LC-ωPBE-D3(BJ)/SMD//B3LYP-D4 run on aqueous cleavage of the Si-O bond of Si(OH)3-OSO2OH (a cluster model of SiO2 in sulfuric acid) by H3PO4, plus 3 explicit H2O, etchant conc. 1 M, proceeding associatively (remark: this method missed its lab check; in ωB97M-V/SMD it lies below a neighboring minimum, so is no barrier from that side) finished: Gibbs energy of the Si–O cleavage/H-transfer transition state TS2 at 25 °C relative to the reactants at infinite separation = -3.2 kJ/mol
RPBE//r²SCAN+rVV10 run on OH-terminated SiO2(101) (α-cristobalite, single silanols, 4.9 OH nm⁻²), etch step (*O)2Si(OH)2 + HF(g) → (*O)SiF(OH)2 + *OH (HF breaking the Si-O back bond; once the site has reacted with 1 H2O), supercell cross-section 1.63 nm² (remark: not checked against measurements) finished: adsorption energy ΔE_ads of the unreacted species (more negative = more strongly bound) = -0.39 eV, reaction energy ΔEr (product relative to isolated reactants) = -0.06 eV, reaction energy ΔE at the best site identified (product minus isolated reactants) = -0.23 eV
r²SCAN ΔSCF run on m-hafnium dioxide, lead-on-hafnium substitution, charge 0, atom: Hf with 7 O at 2.04 to 2.25 Å, 3.5 Å from the defect (remark: such values missed their lab check, which had only other elements; the frozen core may make Hf's shifts 10 to 20% too large) finished: Hf 4f binding energy shift with respect to the pristine bulk = -0.08 eV, initial-state contribution to the Hf 4f core-level shift relative to the perfect crystal = -0.08 eV, final-state contribution to the Hf 4f core-level shift relative to the perfect crystal = 0.00 eV
rev-vdW-DF2 run on CH2CN/CoAl(110) with mixed Al/Co termination finished: shortest C–Co bond length between adsorbate and surface = 1.92 Å, shortest C–Al bond length between adsorbate and surface = 2.39 Å, shortest N–Al bond length between adsorbate and surface = 1.88 Å, shortest N–Co bond length between adsorbate and surface = 1.93 Å, C–H bond length in the adsorbate = 1.09 Å, adsorbate C–C bond length = 1.35 Å
DFT-PBEsol run on bixbyite In2O3(111) hydroxylated to 3.4 bridging OH groups per nm², band of the bend of OH bonded to two In (one mode per cell) at the reacting site before the step O-H* + MoO2Cl2 → O-MoO2Cl* + HCl, supercell cross-section 1.8 nm² (remark: such values missed their lab check in r2SCAN+rVV10) finished: wave number (harmonic) = 750 cm-1
rev-vdW-DF2 run on Ti adatom on a free-standing 1H-TaS2 monolayer containing a single top-layer S vacancy, at the saddle point for penetration through the sheet finished: deformation energy, E_def, of the 2D sheet = 4.48 eV
r²SCAN + harmonic transition-state theory run on oxygen vacancy near the a-HfO2/a-InGa3Zn2O8 interface, 2.6 Å into the amorphous InGa3Zn2O8 from interface 2, total charge +1, reaction: H in the O vacancy → the vacancy + H on a nearby anion (remark: one path at one site in one model; the products have a lower arrangement; only H's modes are counted; no tunnelling; not checked against measurements) finished: reverse H/D kinetic isotope effect at 125 °C = 4.7, reverse H/D kinetic isotope effect at 400 °C = 2.5
ωB97X-D3(BJ) run on entrance-channel complex of the gas-phase SiHCl3 + HN(CH3)2 → SiHCl2N(CH3)2 + HCl protolysis, S = 0 finished: Si–Cl distance (bond broken in the reaction) = 2.07 Å, Si-Cl Mayer bond order (bond broken by the reaction) = 1.09, H–N distance (bond broken in the reaction) = 1.02 Å, H-N Mayer bond order (bond broken by the reaction) = 0.94, r(Si–N) for the bond made in the reaction = 2.17 Å, bond order (Mayer) of the Si–N bond formed on going from reactants to products = 0.49
HSE06 on r²SCAN geometries run on amorphous In-Ga-Zn oxide (In:Ga:Zn = 2:1:1), Ga atom (with a share of the trapped electrons; neighbours O at 1.83, 1.87 and 1.89 Å; nearest metal In at 2.62 Å; 4.23 Å from the defect) at interstitial H (charge -1; as a hydroxyl; nearest metals In at 2.8 Å, In at 2.8 Å, In at 2.9 Å, In at 3.0 Å and In at 3.1 Å) (remark: such values missed their lab check; a learned potential made the glass; it may ionize in a larger cell; metals trap two of the electrons, and in HSE06 such forms are almost never as stable as charge +1; includes a lasting rearrangement of the glass) finished: nuclear quadrupole coupling constant C_Q of ⁷¹Ga = 14.8 MHz, quadrupolar asymmetry = 0.57
r²SCAN ΔSCF on r²SCAN+rVV10 geometries run on clean RuAl(110), Si atom (in ISi; bonded to I, and to 2 Ru of the surface) of reacted SiI4 (split into ISi (on Ru) and 3 × I (on Ru)), coverage = 1.00/nm2 (remark: its lab check passed, but had no case like this; other products may be lower) finished: Si 2p3/2 BE (vs. EF, one-point calibration to experiment) = 99.56 eV
r²SCAN on HSE06 geometries run on hexagonal gallium mononitride, nickel interstitial, charge +2, spin 1, about C3v symmetry, nucleus: Ga with 4 N at 1.93 to 2.01 Å, 4.07 Å from the atom with the most spin, mean of 3 alike finished: ⁶⁹Ga quadrupolar coupling constant CQ = 21.9 MHz, net spin within the atom's Voronoi cell = 0.017 electrons
ωB97X-D3(BJ) run on gaseous AlH2(nBu)⁻, doublet, anion of: butyldihydridoaluminium finished: aluminum–hydrogen distance (centre to ligand) = 1.640 Å, aluminum–carbon distance (centre to ligand) = 2.022 Å, smallest angle between Al–C and Al–H bonds at the same Al atom = 110 °, widest C–Al–H angle = 111 °, angle subtended at Al by two H atoms = 111 °
scalar-relativistic r²SCAN run on single gas-phase pair of neutral Ca atoms, energetically lowest electronic state obtained finished: E(next) − E(lowest) for the electron configurations found at R = 2 Å = 0.75 eV, E(next) − E(lowest) for the electron configurations found at R = 2.2 Å = 0.58 eV, E(next) − E(lowest) for the electron configurations found at R = 2.4 Å = 0.48 eV, E(next) − E(lowest) for the electron configurations found at R = 2.6 Å = 0.17 eV, E(next) − E(lowest) for the electron configurations found at R = 2.8 Å = 0.14 eV, E(next) − E(lowest) for the electron configurations found at R = 3 Å = 0.41 eV
DFT (r2SCAN) run on amorphous indium gallium zinc oxide with an atomic ratio of In:Ga:Zn = 1:3:2, In atom (bonded to 5 O; to 6 O without the defect; 2.46 Å from the defect) at an O vacancy (charge 0; the missing O was bonded to 3 In and 1 Ga; nearest metals Ga at 1.7 Å, In at 2.2 Å, In at 2.5 Å, In at 2.6 Å and Zn at 3.1 Å) (remark: such values missed their lab check, which had only other elements; a learned potential made the glass) finished: ¹¹⁵In quadrupolar coupling constant C_Q = 186 MHz, quadrupolar asymmetry = 0.84
LC-ωPBE-D3(BJ)/SMD//B3LYP-D4 run on H3O⁺-assisted hydrolysis of Si(OH)3–OSi(OH)3 (a cluster mimicking SiO2) at the Si–O bond in water, 1 further explicit water, etchant at 1 mol/L, associative path (remark: this method missed its lab check; the change with temperature is unreliable; with so few waters the separated reactants lie too high, so the etchant seems too reactive) finished: lg(k/s⁻¹) per bond from Eyring theory at 80 °C and c(etchant) = 1 mol/L = -1.1, lg(k/s⁻¹) per bond from Eyring theory at 160 °C and c(etchant) = 1 mol/L = 0.0
BEEF-vdW on rev-vdW-DF2 geometries run on H-passivated Si(111) surface with one H per top-layer Si, ordered monolayer of the alkene C10H20 (Si-H* + R-CH=CH2 → Si-CH2CH2R*, R = octyl) (remark: not checked against measurements; a small difference, which magnifies errors) finished: energy change per molecule added on taking the packing density from 3.13 to 3.91 per nm² (negative if energy is released) = -1.9 eV, energy change per molecule added on taking the packing density from 3.91 to 5.21 per nm² (negative if energy is released) = 1.6 eV
r²SCAN+rVV10 run on anatase TiO2 with 2 Lu for Ti and 1 O vacancy in 16 formula units, lowest arrangement found, stress-free, space group P1 (remark: not checked against measurements) finished: effective co-ordination number of titanium = 5.7, largest titanium shift from the ideal position = 0.32 Å, largest oxygen shift from the ideal position = 0.49 Å
ωB97M-V//ωB97X-D3(BJ) run on gas-phase dissociation TaF5(py)⁻ → TaF5⁻ + pyridine, py: pyridine (remark: not checked against measurements) finished: 0 K dissociation energy = 1.55 eV
r²SCAN with spin–orbit coupling run on La5Pb3P in P63/mcm, hexagonal, r2SCAN-relaxed structure (remark: its Fermi surface is small, so slight doping could change this greatly) finished: average carrier speed at the Fermi level = 1.50 ×10⁵ m/s
r²SCAN+rVV10//rev-vdW-DF2 run on CO(ads) on Mo(321), cell cross-section 1.11 nm^2 (remark: the surface itself rearranges; at best metastable in rev-vdW-DF2; a forced packing, past saturation; may be far too high, as forms that rebuild the surface were set aside) finished: average adsorption energy per adsorbate at a coverage of 19.8 nm⁻² (negative if bound) = -1.12 eV
scalar-relativistic r²SCAN run on an isolated pair of neutral Sc and Ta atoms, lowest electronic state found, spin-unrestricted finished: total spin squared ⟨S²⟩ at an interatomic distance of 0.3 Å = 0.00, total spin squared ⟨S²⟩ at an interatomic distance of 0.35 Å = 0.00, total spin squared ⟨S²⟩ at an interatomic distance of 0.4 Å = 0.00, total spin squared ⟨S²⟩ at an interatomic distance of 0.45 Å = 0.00, total spin squared ⟨S²⟩ at an interatomic distance of 0.5 Å = 0.00, total spin squared ⟨S²⟩ at an interatomic distance of 0.6 Å = 0.00
optB88-vdW//rev-vdW-DF2 run on SiF3/CoSi(100) with mixed Co/Si termination (remark: the same calculation in rev-vdW-DF2 missed its lab check) finished: energy of formation from HF(g), SiH4(g) and H2(g) = -5.09 eV
RPBE//rev-vdW-DF2 run on reaction AlH(Cp)* → AlH* + (Cp)* on Al-terminated Al3Ta(110) (remark: the saddle has no imaginary mode on a rigid slab) finished: activation barrier relative to the adsorbed reactant = 0.69 eV
DFT (r2SCAN) run on rutile tin(IV) oxide in P42/mnm, tetragonal, oxygen vacancy defect, lowest formation energy configuration for each q (remark: not checked against measurements) finished: ΔV_rel (q = +2, EF = EV) = 1.2 Å3, charge-state +2 relaxation volume, Fermi level pinned to the conduction band edge = 18.3 Å3, strain derivative of the defect formation energy, dE_f/dε, for biaxial tension in the (001) plane, q = +2, EF at the VBM = 36 meV/%, dE^f/dε under [100] uniaxial tension, charge state +2, EF = EV = 7 meV/%